First-principles data

At the DFT-PBEsol level, the polar Pca2₁ phase of Hf0.5Zr0.5O2 with 12.5 cat.% Sc and compensating vacancies on 3.12% of O sites (at zero stress, one Hf14Zr14Sc4O62 SQS realization, spatially uniform switching, roles of polar and spacer layers exchanged) (remark: the same calculation in r2SCAN+rVV10 missed its lab check; real films switch at far lower fields) shows an ideal coercive field from the steepest point of the switching energy profile, forward of 7.3 MV/cm and an intrinsic coercive field for backward switching, from the steepest slope of the energy path of 3.4 MV/cm.

At the r2SCAN+rVV10 level, the band of the P-H stretch of PH bonded to two In and P (4 modes per cell) on InP(100)-(2×2), ending in P dimers with one H each (1.4 nm² cell) shows an ω_harm (intensity-weighted mean) of 2391 cm-1, a fundamental frequency in the Morse oscillator model of 2297 cm-1 and a ν̃_harm with H replaced by ²H of 1717 cm-1.